Calculated properties

Formula  Space group  Case  Functional  Remark  Result
Nb2WSe2S4  Cm  -  HSE06+D3(BJ)  -  average DOS within approximately ±0.4 eV of the Fermi level 0.240 states/eV per atom
Hf2Pd9Sn  P4/mmm  neutral Hf vacancy, 24-atom cell  DFT (r2SCAN)  -  average DOS within approximately ±0.4 eV of the Fermi level 0.554 states/eV per atom
CrTi2ZrN4  P4/mmm  -  DFT (r2SCAN)  -  average DOS within approximately ±0.4 eV of the Fermi level 0.412 states/eV per atom; spin polarization ratio near the Fermi energy 3.26 %; maximum atom-resolved spin moment 2.705 μ_B
monoclinic RuBi2O6  C2/m, No. 12  point defect Sn_Bi (8-fold site), 1 out of 8  DFT (PBEsol)  -  average DOS within approximately ±0.4 eV of the Fermi level 0.351 states/eV per atom
BaZnAl3  I4mm  -  SOGGA11  -  average DOS within approximately ±0.4 eV of the Fermi level 0.342 states/eV per atom
orthorhombic La2Cu2O5  Pbam, No. 55  point defect W_La, 1 out of 8  hybrid DFT (HSE06)  doubtful: the run may have ended in a false, metastable or unconverged electronic or spin state  average DOS within approximately ±0.4 eV of the Fermi level 0.128 states/eV per atom
trigonal In3Ga3N4As2  P3m1, No. 156  -  hybrid DFT (HSE06)  -  average DOS within approximately ±0.4 eV of the Fermi level 0.093 states/eV per atom
hexagonal Sc2ZrS3  P6_3/mmc, No. 194  point defect Hf_Zr, 1 out of 6  AM05  -  average DOS within approximately ±0.4 eV of the Fermi level 0.468 states/eV per atom
triclinic CoPtSe4  P1, No. 1  -  SOGGA  -  average DOS within approximately ±0.4 eV of the Fermi level 0.454 states/eV per atom
hexagonal Y2Ni2Te  P-6m2, No. 187  -  GAM  -  average DOS within approximately ±0.4 eV of the Fermi level 0.861 states/eV per atom
tetragonal Ti5Fe4Ga  P4/mmm, No. 123  point defect V_Ga⁰, 40-atom supercell  DFT (PBEsol)  -  average DOS within approximately ±0.4 eV of the Fermi level 0.639 states/eV per atom
HfFe4Ge2  P42/mnm  -  hybrid DFT (HSE06)  -  average DOS within approximately ±0.4 eV of the Fermi level 0.409 states/eV per atom; spin polarization ratio near the Fermi energy -47.78 %; maximum atom-resolved spin moment 3.001 μ_B
trigonal Nb10Si6C  P-31m, No. 162  point defect Nb_i⁰, 34-atom supercell  TASK  -  average DOS within approximately ±0.4 eV of the Fermi level 0.431 states/eV per atom
rhombohedral RuIrNi2Al4  R-3m, No. 166  point defect V_Ir⁰, 32-atom supercell  hybrid DFT (HSE06)  -  average DOS within approximately ±0.4 eV of the Fermi level 0.298 states/eV per atom
SrCuGaSi2  I-4m2  neutral C interstitial, 25-atom cell  hybrid DFT (HSE06)  -  average DOS within approximately ±0.4 eV of the Fermi level 0.230 states/eV per atom
D024 TiPt3  -  point defect Au_Pt (site 1 of 2), doped with 2.78% gold  hybrid DFT (HSE06)  -  average DOS within approximately ±0.4 eV of the Fermi level 0.271 states/eV per atom
MgHfZr6  P4/mmm  Y substituting for Zr (next to 4 Hf and 8 Zr), 1 in 24  DFT (r2SCAN)  -  average DOS within approximately ±0.4 eV of the Fermi level 1.157 states/eV per atom
La2Pd4AgSi3  P-4m2  Li substituting for Pd (site 2 of 3), 1 in 16  AM05  -  average DOS within approximately ±0.4 eV of the Fermi level 0.577 states/eV per atom
rhombohedral SnSb3  R-3m, No. 166  -  DFT (r2SCAN)  -  average DOS within approximately ±0.4 eV of the Fermi level 0.312 states/eV per atom
monoclinic YMo2W2Cu3O12  C2/m, No. 12  -  hybrid DFT (HSE06)  -  average DOS within approximately ±0.4 eV of the Fermi level 0.126 states/eV per atom; spin polarization ratio near the Fermi energy -22.00 %; alloy formation enthalpy from the Im-3 parent compounds YW4Cu3O12 and YMo4Cu3O12 -98.95 meV atom⁻¹
monoclinic SrPdIn4  P2_1/m, No. 11  point defect Au_Pd, 1 out of 4  hybrid DFT (HSE06)  -  average DOS within approximately ±0.4 eV of the Fermi level 0.316 states/eV per atom
rhombohedral RhPt3Al4  R3, No. 146  point defect V_Al⁰ (next to 6 Al, 6 Pt and 1 Rh), 32-atom supercell  r²SCAN+SOC  -  average DOS within approximately ±0.4 eV of the Fermi level 0.408 states/eV per atom
Ga3AlN3As  Cm  Cd substituting for Al (site 1 of 2), 1 in 4  DFT (LDA)  -  average DOS within approximately ±0.4 eV of the Fermi level 0.052 states/eV per atom
tetragonal Ru2CoCu2Al5  P4mm, No. 99  point defect Ni_Co, 1 out of 4  r²SCAN+rVV10  doubtful  average DOS within approximately ±0.4 eV of the Fermi level 0.350 states/eV per atom; M_tot per cell 1.618 μ_B